Calculated properties

* organosilica glass (SiCOH) with Si:CH3 = 3:1 (model composition Si30C10O55H30), one He atom, at one cell's bottleneck, in a ring of 13 Si and 13 O atoms, centred 1.6 Å from the nearest atom of the undisturbed glass, closest contact He to H 2.15 Å: r²SCAN+rVV10 (remark: not checked against measurements; the glass is a bond-switching model) barrier to permeation (highest point of the easiest path through the glass, relative to the free gas) 0.17 eV, barrier to diffusion (highest point of the easiest path through the glass, relative to the lowest site) 0.20 eV, zero-point correction to the barrier to permeation 0.03 eV
* Ni2Si(012) surface [Pnma], outer planes as cut: Ni/Ni/Si/Si at depths of 0.0/0.1/0.3/0.5 Å, axes: 5.0 × 3.7 × 7.0 Å: RPBE//rev-vdW-DF2 (remark: not checked against measurements) work function 4.64 eV [measured: Ni2Si (Pnma): work function 4.94 eV]